1. O vacancy near the nitrided SiO$_2$/4H-SiC interface (polar faces), 0.4 Å into the amorphous SiO2 from interface 1, the Si face, (0001), of 4H-SiC against nitrided SiO2, total charge 0, reaction: Si-Si + HCl → Si-Cl + H-Si: r²SCAN + harmonic transition-state theory (remark: one path at one site in one model; may include a change elsewhere in the stack; only H's modes are counted; no tunnelling; not checked against measurements) forward H/D kinetic isotope effect at 125 °C 2.8, forward H/D kinetic isotope effect at 400 °C 2.0, reverse-rate isotope ratio, H over D, at T = 125 °C 3.1, reverse-rate isotope ratio, H over D, at T = 400 °C 2.0